Calculated properties

According to r2SCAN meta-GGA, orthorhombic VLuPO (Pmma) has a reciprocal of the direction-averaged inverse hole effective mass of 1.338 m₀ and a highest spin magnetic moment among all atomic sites of 2.045 Bohr magnetons. According to GAM, rhombohedral Mg<sub>3</sub>HgS<sub>4</sub> (R3m) has a reciprocal of the direction-averaged inverse hole effective mass of 0.585 m₀, a Voigt–Reuss–Hill shear modulus of 20.93 GPa, an isotropic Young's modulus in the Voigt–Reuss–Hill (VRH) scheme of 55.32 GPa, an elastic tensor component C<sub>11</sub> of 86.26 GPa and an elastic tensor component C<sub>12</sub> of 37.20 GPa. At the DFT (PBEsol) level, monoclinic Al<sub>4</sub>GaBP<sub>6</sub> (Cm) (+3% uniaxial strain along [010]) shows a reciprocal of the direction-averaged inverse hole effective mass of 0.398 m₀, a strain-induced change in total energy of 6.686 meV per atom and an axial stress under uniaxial loading (tensile positive) of 3.763 GPa. According to r²SCAN+D3(BJ), trigonal GaIn<sub>7</sub>Se<sub>4</sub>S<sub>4</sub> (P3m1) (+1.5% uniaxial strain along [0001]) has a reciprocal of the direction-averaged inverse hole effective mass of 0.378 m₀, a strain-induced change in total energy of 0.497 meV per atom and an axial stress under uniaxial loading (tensile positive) of 0.436 GPa. According to r2SCAN meta-GGA, tetragonal MnLi<sub>2</sub>SiSe<sub>4</sub> (I-42m) has a reciprocal of the direction-averaged inverse hole effective mass of 1.407 m₀ and a highest spin magnetic moment among all atomic sites of 4.406 Bohr magnetons. According to LAK, α-TeO2 (P41212) (+2% biaxial strain in the (001) plane) has a reciprocal of the direction-averaged inverse hole effective mass of 2.759 m₀, a median energy of optical transitions of 6.654 eV, a strain-induced change in total energy of 2.602 meV per atom and an average in-plane stress (σ<sub>xx</sub> + σ<sub>yy</sub>)/2 (tensile > 0) of 1.649 GPa. According to r2SCAN meta-GGA, tetragonal K<sub>2</sub>TeO<sub>4</sub> (I4/mmm) (on the lattice of Rb2TeO4) has a reciprocal of the direction-averaged inverse hole effective mass of 2.467 m₀, a Voigt–Reuss–Hill shear modulus of 30.22 GPa, an isotropic Young's modulus in the Voigt–Reuss–Hill (VRH) scheme of 65.13 GPa, an elastic tensor component C<sub>11</sub> of 174.5 GPa and an elastic tensor component C<sub>12</sub> of 10.99 GPa. At the MGGAC level, thortveitite-type Y<sub>2</sub>Si<sub>2</sub>O<sub>7</sub> (at 3 GPa) shows a reciprocal of the direction-averaged inverse hole effective mass of 2.501 m₀. According to mBEEF, rhombohedral ZnHgMg<sub>3</sub>S<sub>5</sub> (R3m) has a reciprocal of the direction-averaged inverse hole effective mass of 0.563 m₀. At the r²SCAN+D3(BJ) level, monoclinic C<sub>5</sub>FeO<sub>5</sub> (C2/c) (+1% biaxial strain in the (001) plane) (remark: doubtful) shows a reciprocal of the direction-averaged inverse hole effective mass of 6.702 m₀. At the mBJ level, Sr2AsI (R-3m) shows a reciprocal of the direction-averaged inverse hole effective mass of 0.946 m₀. According to DFT (PBEsol), tetragonal InKSe<sub>2</sub> (I-42d) has a reciprocal of the direction-averaged inverse hole effective mass of 0.526 m₀. According to DFT (PBEsol), KCdCO3F (P-6m2) (at 1.5 GPa) (remark: doubtful) has a reciprocal of the direction-averaged inverse hole effective mass of 6.179 m₀. At the r2SCAN meta-GGA level, tetragonal TiAg<sub>4</sub>Te<sub>4</sub> (I-42m) shows a reciprocal of the direction-averaged inverse hole effective mass of 0.791 m₀. According to r2SCAN meta-GGA, trigonal Cd<sub>3</sub>Mg<sub>3</sub>S<sub>4</sub>Se<sub>2</sub> (P3m1) (+1.5% biaxial strain in the (0001) plane) has a reciprocal of the direction-averaged inverse hole effective mass of 0.540 m₀, a strain-induced change in total energy of 2.979 meV per atom and an average in-plane stress (σ<sub>xx</sub> + σ<sub>yy</sub>)/2 (tensile > 0) of 1.334 GPa. According to vdW-DF2, monoclinic GaAlS<sub>2</sub> (Cm) has a reciprocal of the direction-averaged inverse hole effective mass of 0.619 m₀.